Simulation summary

r2SCAN+U run on Co5(HPO4)2(PO4)2·4H2O (C2/c) finished: other spins edge below the valence band top = 0.05 eV, other spins edge above the conduction band bottom = 0.03 eV